According to DFT (PBEsol), Al3BGa2N6 (space group P31m, trigonal) has a D_calc of 4.425 g/cc, a mean NN distance of 1.771 angstrom, an a of 5.279 angstrom, a c of 4.901 angstrom, an average distance from Ga to its 4 nearest neighbors of 1.971 angstrom and an average distance from B to its 4 nearest neighbors of 1.612 angstrom.

According to DFT (PBE), GaIn2O6Sc (space group R3, rhombohedral) has a D_calc of 5.740 g/cc, a mean NN distance of 2.067 angstrom, an a of 5.390 angstrom, a c of 15.19 angstrom and an average distance from In to its 6 nearest neighbors of 2.227 angstrom.

At the DFT (PBE) level, AlIn3O6 (space group Cm) shows a D_calc of 6.092 g/cc, a mean NN distance of 2.010 angstrom, an a of 12.23 angstrom, a b-axis lattice constant of 3.253 angstrom, a c of 6.629 angstrom and a conventional-cell β of 105.0 °.

At the DFT (PBEsol) level, InBN2 (space group P-4m2) shows a D_calc of 6.435 g/cc, a mean NN distance of 1.776 angstrom, an average distance from B to its 4 nearest neighbors of 1.664 angstrom and an average distance from In to its 4 nearest neighbors of 2.113 angstrom.

According to DFT (PBE), AlGaH6 (space group Imma) has a D_calc of 1.753 g/cc, a mean NN distance of 1.738 angstrom, an a of 6.477 angstrom, a b-axis lattice constant of 6.522 angstrom, a c of 9.214 angstrom and an average distance from Al to its 6 nearest neighbors of 1.736 angstrom.

At the DFT (PBE) level, HfN7NbTaZr4 (space group Cm, monoclinic) shows a D_calc of 9.312 g/cc, a mean NN distance of 2.237 angstrom, an a of 10.61 angstrom, a b-axis lattice constant of 3.204 angstrom, a c of 9.644 angstrom and a conventional-cell β of 95.55 °.

At the DFT (PBEsol) level, Nb2O10TaV (space group Pm, monoclinic) shows a D_calc of 4.193 g/cc, a mean NN distance of 1.802 angstrom, an a of 5.526 angstrom, a b-axis lattice constant of 3.474 angstrom, a c of 11.92 angstrom and a conventional-cell β of 90.93 °.

According to DFT (PBEsol), ordered Cd0.5Hg0.5Te0.875Se0.125 (space group P3m1, trigonal) has a D_calc of 6.850 g/cc, a mean NN distance of 2.765 angstrom, an a of 9.126 angstrom, a c of 7.476 angstrom, an average distance from Te to its 4 nearest neighbors of 2.816 angstrom and an average distance from Se to its 4 nearest neighbors of 2.676 angstrom.

At the DFT (PBEsol) level, ordered Cd0.5Mg0.5Al0.5Ga1.5O4 (space group R3m, rhombohedral) shows a D_calc of 5.543 g/cc, a mean NN distance of 1.968 angstrom, an a of 5.990 angstrom, a c of 14.48 angstrom, an average distance from Ga to its 6 nearest neighbors of 2.005 angstrom and an average distance from Al to its 6 nearest neighbors of 1.941 angstrom.

At the DFT (PBE) level, ordered Sn0.75Ge0.25 (space group P-4m2, tetragonal) shows a D_calc of 5.332 g/cc, a mean NN distance of 2.760 angstrom, an average distance from Ge to its 4 nearest neighbors of 2.730 angstrom and an average distance from Sn to its 4 nearest neighbors of 2.810 angstrom.

According to DFT (PBEsol), ordered Zr0.25Ti0.75S2 (space group Cm, monoclinic) has a D_calc of 3.353 g/cc, a mean NN distance of 2.335 angstrom, an a of 11.31 angstrom, a b-axis lattice constant of 4.835 angstrom, a c of 9.788 angstrom and a conventional-cell β of 114.7 °.

According to DFT (PBE), SnGeSb2Te2Se3 (space group Cm) has a D_calc of 5.648 g/cc, a mean NN distance of 2.734 angstrom, an a of 13.42 angstrom, a b-axis lattice constant of 6.032 angstrom, a c of 9.463 angstrom and a conventional-cell β of 134.6 °.

At the DFT (PBEsol) level, LiMnNaO8Ta3 (space group R3m, rhombohedral) shows a D_calc of 7.503 g/cc, a mean NN distance of 2.025 angstrom, an a of 6.054 angstrom, a c of 15.81 angstrom, an average distance from Li to its 4 nearest neighbors of 2.165 angstrom and an average distance from Na to its 4 nearest neighbors of 2.171 angstrom.

At the DFT (PBEsol) level, ScF3 (space group R-3c) shows a D_calc of 2.609 g/cc, a mean NN distance of 2.010 angstrom, an a of 5.681 angstrom, a c of 13.93 angstrom and an average distance from Sc to its 6 nearest neighbors of 2.010 angstrom. As measured, it has a density of 2.62 g/cm³.

According to DFT (PBEsol), Al4As3P (space group P-43m) has a D_calc of 3.389 g/cc, a mean NN distance of 2.415 angstrom, an a of 5.627 angstrom, an average distance from P to its 4 nearest neighbors of 2.393 angstrom and an average distance from As to its 4 nearest neighbors of 2.451 angstrom.

According to DFT (PBE), Hf3N6Ta2W (space group P-6, hexagonal) has a D_calc of 13.54 g/cc, a mean NN distance of 2.138 angstrom, an a of 5.278 angstrom, a c of 5.922 angstrom, an average distance from W to its 6 nearest neighbors of 2.146 angstrom and an average distance from Ta to its 6 nearest neighbors of 2.189 angstrom.

At the DFT (PBE) level, Sn3GeHfSiN8 (space group Pm) shows a D_calc of 5.847 g/cc, a mean NN distance of 1.912 angstrom, an a of 8.531 angstrom, a b-axis lattice constant of 3.296 angstrom, a c of 8.596 angstrom and a conventional-cell β of 118.6 °.

According to PBE+D3(BJ), In2SSe (space group Cm) has a D_calc of 5.079 g/cc, a mean NN distance of 2.569 angstrom, an a of 16.59 angstrom, a b-axis lattice constant of 3.959 angstrom, a c of 6.854 angstrom and a conventional-cell β of 98.34 °.

At the DFT (r2SCAN) level, CsRbAu2 (space group P4/mmm) shows a D_calc of 6.873 g/cc, a mean NN distance of 3.635 angstrom, an average distance from Cs to its 8 nearest neighbors of 3.635 angstrom and an average distance from Rb to its 8 nearest neighbors of 3.635 angstrom.

According to DFT (PBE), ScInGa2O6 (space group R3) has a D_calc of 5.820 g/cc, a mean NN distance of 1.990 angstrom, an a of 5.280 angstrom, a c of 14.01 angstrom, an average distance from In to its 6 nearest neighbors of 2.203 angstrom and an average distance from Ga to its 6 nearest neighbors of 2.056 angstrom.

According to DFT (r2SCAN), HfO8Si2Sn (space group Fmm2, orthorhombic) has a D_calc of 2.884 g/cc, a mean NN distance of 1.710 angstrom, an a of 5.543 angstrom, a b-axis lattice constant of 13.36 angstrom, a c of 14.97 angstrom and an average distance from Hf to its 4 nearest neighbors of 1.915 angstrom.

According to DFT (PBEsol), AlB2N3 (space group Cmc2_1, orthorhombic) has a D_calc of 3.492 g/cc, a mean NN distance of 1.629 angstrom, an a of 8.276 angstrom, a b-axis lattice constant of 4.752 angstrom, a c of 4.383 angstrom and an average distance from Al to its 4 nearest neighbors of 1.881 angstrom.

According to r2SCAN+D3(BJ), ordered GaTe0.5Se0.25S0.25 (space group Cm, monoclinic) has a D_calc of 5.027 g/cc, a mean NN distance of 2.472 angstrom, an a of 16.48 angstrom, a b-axis lattice constant of 3.883 angstrom, a c of 6.718 angstrom and a conventional-cell β of 97.71 °.

At the DFT (r2SCAN) level, IrSe2 (space group C2/m) shows a D_calc of 9.908 g/cc, a mean NN distance of 2.467 angstrom, an a of 18.64 angstrom, a b-axis lattice constant of 3.758 angstrom, a c of 5.027 angstrom and a conventional-cell β of 90.02 °.